Computed values

Compound  Space group  System  Method  Remark  Result
Y2RuNi3Ga4  P-4m2  v_Ni^× (4-fold site), 30-atom cell, from the pure elements  optB88-vdW  doubtful: it includes the strain energy of another functional's geometry  defect formation energy 1.22 eV
LaIr2B2N  I4/mmm  Rh_Ir, 1 in 10  r2SCAN meta-GGA  -  substitutional energy -0.05 eV